Zn₂Ge₂Te₅ (P-3m1, #164) by r²SCAN+rVV10 -> E_f -0.15 eV/atom
(201)-oriented Cu₃Ti₂Ta₂O₁₂ surface (Pn-3, #201) by r²SCAN+U (remark: may be polar) -> specific surface energy 1.43 J m⁻²
Rb5SiO4(OH) (C2/m) by DFT (r2SCAN) -> cell volume per atom 19.0 Å³/atom
Ca₃TeSe₂ (P6₃/mmc, #194) by the study of doping limits (r²SCAN+rVV10, against HSE06's band edges) -> n-type pinning energy below the CBM -1.06 eV, p-type pinning energy relative to the VBM -0.67 eV, larger of the n-type and p-type doping limits -0.67 eV
Hg₂CdTe₂Se (Cmc2₁, #36) by r²SCAN+rVV10 -> bulk modulus B 46 GPa
TeSe4 (Cc), (40-1) surface by r²SCAN+rVV10 (remark: may be polar) -> specific surface energy 0.20 J m⁻²
TiRuO₄ (Cmmm, #65), neutral V(O) defect, O-rich by DFT (r2SCAN) -> E_form 3.84 eV
MgRh3Ge2 (Pnma), (101) surface by DFT (r2SCAN) -> work function Φ 4.17 eV
Ca₃Sn(CN₂)₄ (R3m, #160) by DFT (r2SCAN) -> E_f -0.71 eV/atom
MgAuW₃N₅ (R3m, #160) by DFT (r2SCAN) -> bulk modulus B 286 GPa
CaSe (P63/mmc) by DFT (r2SCAN) -> E_f -2.25 eV/atom [experimental value: CaSe (B1, Fm-3m): formation enthalpy = -368.2 kJ/mol (298.15 K)]
(010)-oriented Ba₈Sn₃Sb₄O₂₄ surface (Cmmm, #65) by DFT (r2SCAN) (remark: may be polar) -> specific surface energy 1.21 J m⁻²
PtSc₂₄Te₁₂S₂₃ (Pmm2, #25) by HSEsol -> calculated energy band gap 1.51 eV
MgGa2SiN4 (I-42m) by hybrid DFT (HSE06) -> calculated direct band gap 4.37 eV, calculated band gap in the presence of spin-orbit coupling 4.18 eV
AlS (P63/mmc) by r²SCAN+D4 -> ρ 2.24 g/cm3, E_compound − E_competing phases 40 meV atom⁻¹
PbSiC₂ (P3m1, #156) by DFT (r2SCAN) -> total (electronic + ionic) dielectric constant ε_0 for screening of a point charge 14.2